An O atom (bonded to 2 Ga at 1.88 to 1.89 Å, 1 Zn at 2.04 Å and 1 In at 2.21 Å; 2.6 Å from the defect's centre; 2.2 Å into the amorphous InGaZnO4 from the interface) at an O vacancy with added F (charge +1; 4.0 Å into the amorphous InGaZnO4 from the interface) in a stack of amorphous SiO2 on amorphous InGaZnO4 (model 2) was studied in HSE06 ΔSCF (remark: atoms' shifts narrowly missed their lab check; one small model of the interface; includes a wider rearrangement of the stack; atoms move off their sites), where its core-level O 1s binding-energy shift (relative to the same atom without the defect) equals 1.02 eV.

Within LAK ΔSCF on r²SCAN geometries, an O atom (neighbours Zn at 2.00 Å (which has 4 O), Zn at 2.06 Å (5 O), Zn at 2.06 Å (4 O), In at 2.14 Å (5 O); 3.92 Å from the defect) at an O vacancy holding one H (charge +1; as H on metal; the missing O was bonded to 1 In and 2 Zn; nearest metals Zn at 1.9 Å, Zn at 2.0 Å, In at 2.3 Å, Zn at 2.8 Å and Zn at 3.1 Å) in amorphous In-Ga-Zn oxide (In:Ga:Zn = 5:1:6) (remark: not checked against measurements; a learned potential made the glass; includes a lasting rearrangement of the glass; without the cell's charged background, about 0.2 eV higher per unit of positive charge) is found to have a core-level O 1s binding-energy shift (relative to its element's mean in the defect-free film) of -0.54 eV.

An O atom (bonded to 1 H at 0.97 Å and 2 Al at 1.79 to 1.85 Å; bonded to the added H; 3.8 Å into the amorphous Al2O3 from the interface) at an O vacancy with added H (charge +3; 4.7 Å into the amorphous Al2O3 from the interface) in a stack of a-Al₂O₃-coated a-In₃GaZn₂O₈ was studied in HSE06 ΔSCF (remark: atoms' shifts narrowly missed their lab check; one small model of the interface; includes a wider rearrangement of the stack; atoms move off their sites; the passivant doesn't stay bonded at the defect), where its core-level O 1s binding-energy shift (relative to the mean line inside the amorphous Al2O3 without the defect) equals 2.51 eV.

Within LAK ΔSCF on r²SCAN geometries, the O atom (of those within 4 Å) whose 1s level changes most at an O vacancy holding two H (charge 0) in amorphous indium gallium zinc oxide with an atomic ratio of In:Ga:Zn = 4:1:1 (remark: not checked against measurements; a learned potential made the glass; some sites include a lasting rearrangement of the glass) is found to have a core-level O 1s binding-energy shift (relative to its element's mean in the defect-free film, mean over 7 sites) of 0.15 eV, a core-level O 1s binding-energy shift (relative to its element's mean in the defect-free film, lowest of 7 sites) of -0.18 eV, a core-level O 1s binding-energy shift (relative to its element's mean in the defect-free film, highest of 7 sites) of 0.76 eV and a scatter (1σ) of the core-level O 1s binding-energy shift (over 7 sites) of 0.31 eV.

Within LAK ΔSCF on r²SCAN geometries, an O atom (neighbours Ga at 1.82 Å (which has 4 O), Ga at 1.84 Å (4 O); 3.78 Å from the defect) at an O vacancy (charge 0; the missing O was bonded to 2 In and 1 Ga; nearest metals In at 1.6 Å, Ga at 1.8 Å, In at 2.7 Å, Ga at 3.0 Å and Ga at 3.3 Å) in non-crystalline In-Ga oxide of metal composition In:Ga = 1:2 (remark: not checked against measurements; a learned potential made the glass) is found to have a core-level O 1s binding-energy shift (relative to its element's mean in the defect-free film) of -0.21 eV.

Within HSE06 ΔSCF, an O atom (bonded to 2 Si at 1.62 to 1.65 Å with an angle of 135°; 3.3 Å from the defect's centre; 1.1 Å into the amorphous SiO2 from the interface) at a Si vacancy (charge 0; 2.0 Å into the Si0.75Ge0.25 from the interface) in a stack of Si₀.₇₅Ge₀.₂₅(001)/SiO₂ heterostructure with the Si₀.₇₅Ge₀.₂₅ epitaxially strained to Si (remark: atoms' shifts narrowly missed their lab check; one small model of the interface; the alloy is an ordered stand-in; atoms move off their sites) is found to have a core-level O 1s binding-energy shift (relative to the mean line inside the amorphous SiO2 without the defect) of -0.72 eV.

Within PBEsol ΔSCF on r²SCAN+rVV10 geometries, an O atom (bonded to Mo, and to Al of the surface; one of 2 alike) of intact adsorbed MoO2Cl2 on AlN(0001), with three F for every four top Al atoms (coverage 1.00 per nm²) (remark: not checked against measurements; the slab has an unscreened polarization field; a bond of the surface opens) is found to have a core-level O 1s binding-energy shift (relative to O bonded to Mo in gaseous MoO2Cl2) of 0.19 eV.

Within HSE06 ΔSCF, an O atom (bonded to 3 Al at 1.76 to 1.89 Å; 2.3 Å from the defect's centre; 1.9 Å into the amorphous Al2O3 from the interface) at an O vacancy (charge 0; 0.1 Å into the amorphous Al2O3 from the interface) in a stack of a-HfO₂-coated a-Al₂O₃ (remark: atoms' shifts narrowly missed their lab check; one small model of the interface; a lower structure may be missing) is found to have a core-level O 1s binding-energy shift (relative to the same atom without the defect) of -0.38 eV.

Within HSE06 ΔSCF on r²SCAN geometries, an O atom (neighbours Zn at 1.97 Å (which has 4 O), Zn at 1.98 Å (3 O), Zn at 2.07 Å (4 O), In at 2.31 Å (5 O); 2.62 Å from the defect) at an O vacancy holding one H (charge +1; as H on metal; the missing O was bonded to 2 In and 2 Zn; nearest metals Zn at 1.9 Å, Zn at 2.2 Å, In at 2.4 Å, In at 2.4 Å and Zn at 3.1 Å) in amorphous In-Zn oxide (In:Zn = 1:3) (remark: not checked against measurements; a learned potential made the glass; without the cell's charged background, about 0.2 eV higher per unit of positive charge) is found to have a core-level O 1s binding-energy shift (relative to its element's mean in the defect-free film) of 0.48 eV.

Within r²SCAN ΔSCF on r²SCAN+rVV10 geometries, an O atom (in C2H2F3O2; bonded to H and C) of reacted CF3COOH (turned into C2H2F3O2 (with H from the slab, on Si)) on Si(111), with one H on each top Si atom (coverage 0.87 per nm²) (remark: not checked against measurements; other products may be lower) is found to have a core-level O 1s binding-energy shift (relative to O bonded to H and C in gaseous CF3COOH) of -3.12 eV, an initial-state part of the O 1s shift (relative to O bonded to H and C in gaseous CF3COOH) of -1.48 eV and a final-state (screening) part of the O 1s shift (relative to O bonded to H and C in gaseous CF3COOH) of -1.64 eV.

An O atom (in C2H6AlO; bonded to H and Al; accepting an H bond from O) of the adsorbed product of the step O-AlEt2* + H2O → O-AlEt(OH)* + C2H6 (earlier: AlEt3 monomer binds at O-H and loses Et as C2H6) on a-InGaZnO₄ with OH coverage of 6.9 nm⁻² (θ = 0.86 nm⁻²) was studied in PBEsol ΔSCF on r²SCAN+rVV10 geometries (remark: not checked against measurements; one small patch, and a learned potential made the glass; the surface is metastable, as it has a lower form; the product may have lower forms), where its core-level O 1s binding-energy shift (relative to O bonded to 2 H in gaseous H2O) equals -4.26 eV.

Within PBEsol ΔSCF on r²SCAN geometries, the Hf_Zr–Hᵢ center in monoclinic zirconia (space group #14) (charge +1, atom: O with 1 H at 0.98 Å, 1 Hf at 2.18 Å, 2 Zr at 2.22 to 2.31 Å and 1 O at 2.60 Å, 1.0 Å from the defect) (remark: such values missed their lab check) is found to have a core-level O 1s binding-energy shift (relative to the same site in the perfect crystal) of 2.26 eV and a core-level O 1s binding-energy shift (relative to the mean over O's sites in the perfect crystal) of 2.04 eV.

The O atom (of those within 4 Å) whose 1s level changes most at an O vacancy (charge +2) in amorphous indium gallium zinc oxide with an atomic ratio of In:Ga:Zn = 2:1:2 was studied in r²SCAN ΔSCF (remark: not checked against measurements; a learned potential made the glass; without the cell's charged background, about 0.2 eV higher per unit of positive charge; some sites include a lasting rearrangement of the glass), where its core-level O 1s binding-energy shift (relative to its element's mean in the defect-free film, mean over 31 sites) equals 0.36 eV, its core-level O 1s binding-energy shift (relative to its element's mean in the defect-free film, lowest of 31 sites) equals -0.72 eV, its core-level O 1s binding-energy shift (relative to its element's mean in the defect-free film, highest of 31 sites) equals 1.08 eV, its core-level O 1s binding-energy shift (relative to its element's mean in the defect-free film, mean over the 3 sites where it's bonded to 2 In and 1 Ga) equals 0.41 eV, its core-level O 1s binding-energy shift (relative to its element's mean in the defect-free film, mean over the 5 sites where it's bonded to 2 In, 1 Ga and 1 Zn) equals 0.54 eV and its core-level O 1s binding-energy shift (relative to its element's mean in the defect-free film, mean over the 3 sites where it's bonded to 2 In and 2 Zn) equals -0.06 eV.

An O atom (bonded to C, and to Hf of the surface; accepting an H bond from O) of intact adsorbed hexafluoroacetylacetone (enol) on fluorinated m-HfO₂(001) with 7.6 bridging F/nm² (θ = 0.95 nm⁻²) was studied in PBEsol ΔSCF on r²SCAN+rVV10 geometries (remark: not checked against measurements; one of several forms of this termination; the surface is metastable, as it has a lower form; at best metastable, as a reacted form is lower), where its core-level O 1s binding-energy shift (relative to O bonded to C in gaseous Hhfac) equals -1.59 eV.

Within PBEsol ΔSCF on r²SCAN+rVV10 geometries, a surface O atom (bonded to 3 La, and to Al of the adsorbate; 0.8 Å below the adsorbate-free surface's top heavy atom) beside the adsorbed product of the step O-AlEt2* + H2O → O-AlEt(OH)* + C2H6 (earlier: AlEt3 monomer binds at O-H and loses Et as C2H6) on hydroxylated hexagonal La2O3(0001), with 10.0 OH per nm² (coverage 0.83 per nm²) (remark: its lab check passed, but had no case like this; one of several forms of this termination; the surface is metastable, as it has a lower form; the substrate's O line converged slowly; the product may have lower forms; a little less sure, as it converged slowly) is found to have a core-level O 1s binding-energy shift (relative to the substrate's own line) of 0.70 eV.

The Ge_Y–Oᵢ center in bixbyite yttrium oxide (charge +1, on the Y site with 6 O at 2.25 to 2.33 Å, atom: O with 1 O at 1.48 Å, 1 Ge at 1.92 Å and 2 Y at 2.48 to 2.69 Å, part of the defect) was studied in HSE06 ΔSCF on r²SCAN geometries (remark: such values missed their lab check), where its core-level O 1s binding-energy shift (relative to the perfect crystal) equals 3.58 eV.

An O atom (neighbours Ga at 1.90 Å (which has 4 O), In at 2.28 Å (5 O), In at 2.34 Å (6 O), In at 2.35 Å (5 O); 2.48 Å from the defect) at an O vacancy (charge 0; the missing O was bonded to 4 In; nearest metals In at 1.7 Å, In at 2.1 Å, In at 2.1 Å, In at 2.3 Å and Ga at 3.3 Å) in amorphous indium gallium zinc oxide with an atomic ratio of In:Ga:Zn = 3:2:1 was studied in HSE06 ΔSCF on r²SCAN geometries (remark: not checked against measurements; a learned potential made the glass), where its core-level O 1s binding-energy shift (relative to its element's mean in the defect-free film) equals -0.28 eV.

Within PBEsol ΔSCF on r²SCAN geometries, an O atom (bonded to 4 Al at 1.84 to 2.08 Å; 2.5 Å from the defect's centre; 4.4 Å into the amorphous Al2O3 from the electrode's outer plane) at an O vacancy (3.7 Å into the amorphous Al2O3 from the electrode's outer plane) in a stack of amorphous Al2O3 between Mo(110) electrodes with 6.2 more O per nm² (remark: atoms' shifts narrowly missed their lab check; one small model of the interface; the stack has a lower, rebuilt form) is found to have a core-level O 1s binding-energy shift (relative to the same atom without the defect) of 0.01 eV, an initial-state part of the O 1s shift (relative to the same atom without the defect) of 0.29 eV and a final-state (screening) part of the O 1s shift (relative to the same atom without the defect) of -0.28 eV.

Within r²SCAN ΔSCF on r²SCAN+rVV10 geometries, an O atom (in C11H10Co2O5; bonded to C, and to Ti of the surface; O-C 1.21 Å, O-surface Ti 2.08 Å) of the adsorbed product of the step CCTBA → CO* + C11H10Co2O5* (CCTBA dissociates at its Co-C bond) on pristine TiN (100) facet (θ = 0.86 nm⁻²) (remark: not checked against measurements; the product may have lower forms) is found to have a core-level O 1s binding-energy shift (relative to O bonded to C in gaseous CCTBA, after adding the adsorbate-free surface's work function) of -4.42 eV, an initial-state part of the O 1s shift (relative to O bonded to C in gaseous CCTBA, after adding the adsorbate-free surface's work function) of -2.33 eV and a final-state (screening) part of the O 1s shift (relative to O bonded to C in gaseous CCTBA, after adding the adsorbate-free surface's work function) of -2.09 eV.

An O atom (bonded to C; O-C 1.14 Å) of intact adsorbed Ni(CO)4 on bare Cu(111) (coverage 1.14 per nm²) was studied in RPBE ΔSCF on r²SCAN+rVV10 geometries (remark: not checked against measurements; a charge-transfer final state, so the main line may lie higher), where its core-level O 1s binding-energy shift (relative to O bonded to C in gaseous Ni(CO)4, after adding the adsorbate-free surface's work function) equals -2.07 eV.

Within r²SCAN ΔSCF, an O atom (neighbours Ga at 1.83 Å (which has 4 O), Zn at 1.90 Å (4 O), Zn at 2.09 Å (3 O); 2.58 Å from the defect) at an O vacancy with one H 2.1 Å away (charge -1; as H on metal; the missing O was bonded to 1 Ga and 2 Zn; the metals nearest to the vacant site are Ga at 1.4 Å, Zn at 1.7 Å, Zn at 1.7 Å, Zn at 2.9 Å and Ga at 3.2 Å) in non-crystalline Ga-Zn oxide of metal composition Ga:Zn = 1:5 (remark: not checked against measurements; a learned potential made the glass; metals trap two of the electrons, and in HSE06 such forms are almost never as stable as charge +1; without the cell's charged background, about 0.2 eV higher per unit of positive charge) is found to have a core-level O 1s binding-energy shift (relative to its element's mean in the defect-free film) of -0.60 eV.

An O atom (bonded to 1 H at 0.97 Å, 1 Zn at 2.01 Å and 1 In at 2.10 Å; bonded to the added H; 6.7 Å into the amorphous InGaZnO4 from the interface) at interstitial H (charge +1; 6.8 Å into the amorphous InGaZnO4 from the interface) in a stack of amorphous HfO2 on amorphous InGaZnO4 was studied in r²SCAN ΔSCF on HSE06 geometries (remark: atoms' shifts narrowly missed their lab check; one small model of the interface), where its core-level O 1s binding-energy shift (relative to the same atom without the defect) equals 1.84 eV.

Within r²SCAN ΔSCF, an O atom (bonded to 1 Si at 1.71 Å and 2 Al at 2.00 Å; bonded to the added Si; 3.8 Å into the amorphous Al2O3 from the electrode's outer plane) at Si on Al's site (2.2 Å into the amorphous Al2O3 from the electrode's outer plane) in a stack of amorphous Al2O3 between TiN(001) electrodes with 5.2 more O per nm² (remark: atoms' shifts narrowly missed their lab check; one small model of the interface; the stack has a lower, rebuilt form; the shift's zero is unsure by a few tenths of an eV) is found to have a core-level O 1s binding-energy shift (relative to the mean line 3 to 5.5 Å from the metal in the amorphous Al2O3 without the defect) of -0.04 eV.

Within LAK ΔSCF on r²SCAN geometries, an O atom (of a hydroxyl; neighbours Ga at 1.92 Å (which has 5 O), Ga at 1.92 Å (5 O); H at 0.973 Å; 0.97 Å from the defect) at an O vacancy holding two H (charge +2; as one H on metal and a hydroxyl; the missing O was bonded to 2 Ga and 1 Zn; nearest metals Ga at 1.8 Å, Ga at 1.9 Å, Zn at 2.6 Å, Ga at 2.9 Å and Ga at 3.7 Å) in amorphous In-Ga-Zn oxide (In:Ga:Zn = 1:4:1) (remark: a learned potential made the glass; without the cell's charged background, about 0.2 eV higher per unit of positive charge) is found to have a core-level O 1s binding-energy shift (relative to its element's mean in the defect-free film) of 1.89 eV.